Calculated properties

## monoclinic HfO2 (P21/c), B on Hf's site, charge 0, spin 1/2, about C1 symmetry, nucleus: Hf with 7 O at 2.03 to 2.23 Å, 2.23 Å from the atom with the most spin
PBEsol on HSE06 geometries results
remark: the isotropic part lacks core polarization
¹⁷⁷Hf isotropic hyperfine parameter a_iso: -9.38 MHz
axial hyperfine constant b of hafnium-177 with A∥ = a + 2b: -0.48 MHz

## HZO (Pc), substitutional lanthanum impurity at the hafnium site, polar orthorhombic phase, Hf and Zr in alternate (001) planes, charge +1, spin 1, about C1 symmetry, nucleus: Hf with 7 O at 2.02 to 2.25 Å, 7.2 Å from the atom with the most spin
HSE results
remark: a lower, rearranged state exists; the defect's images may have set the spin's place; the isotropic part lacks core polarization
¹⁷⁷Hf isotropic hyperfine parameter a_iso: -12.6 MHz
axial hyperfine constant b of hafnium-177 with A∥ = a + 2b: -0.45 MHz

## hafnium silicate (I41/amd), silicon on the hafnium site, charge +1, spin 1/2, about C1 symmetry, nucleus: Hf with 8 O at 2.06 to 2.52 Å, 2.15 Å from the atom with the most spin
PBEsol on HSE06 geometries results
remark: a lower, rearranged state exists; the isotropic part lacks core polarization
¹⁷⁷Hf isotropic hyperfine parameter a_iso: -10.7 MHz
axial hyperfine constant b of hafnium-177 with A∥ = a + 2b: 0.05 MHz